compound & symmetry & system & experiment & theory & remark & calculated energy gap [eV] \\
\hline
Hf6TlGaN & No. 216 & - & - & HSE06 & - & 0.00 \\
GaSb2Se & No. 160 & shear strain of +5.4% between the [0001] and [11-20] directions & - & HSE06+D3(BJ) & - & 0.00 \\
V3NP & No. 140 & - & V3NP (filled Re3B type, Cmcm): band gap = 0 eV (a metal, no gap) & HSE06 & - & 0.00 \\
VSb2S6 & No. 146 & - & - & PBEsol+DMFT & - & 0.00 \\
TiSHCl & No. 160 & - & - & rev-vdW-DF2 & - & 1.21 \\
CsCuBr2I & I4/mmm & - & - & B1WC & doubtful & 0.79 \\
Hf2TiPd2Ni2Sb4 & No. 6 & - & - & PBEsol & - & 0.00 \\
Sc4InAl2N7 & No. 166 & P = 3 GPa & - & HSE06 & - & 1.79 \\
PbHfSe3 & No. 38 & - & - & SCAN & - & 0.34 \\
Cs3Na3P2 & No. 156 & - & - & HSE06 & - & 0.16 \\
ZrTiSi4 & No. 2 & - & - & HSE06 & - & 0.00 \\
Hf2TiRu & No. 123 & (001) biaxial strain, ε = -1.5% & - & TPSS & - & 0.00 \\
CdI2-type HfTe2 & - & under uniaxial strain of -0.8% in the [11-20] direction & - & rev-vdW-DF2 & - & 0.00 \\
NbGeO4 & No. 65 & (001) biaxial strain, ε = -2% & - & HSE06 & - & 0.00 \\
MgHg3S4 & R3m & +2.4% biaxial strain in the (0001) plane & - & r2SCAN+D4 & - & 0.29 \\
pyrochlore Bi2Sn2O7 & No. 227 & (110) biaxial strain, ε = +2% & unstrained Bi2Sn2O7 (phase not stated): optical gap = 2.79 eV (powder, direct-transition Tauc plot, UV-vis diffuse reflectance) & HSE06 & - & 3.79 \\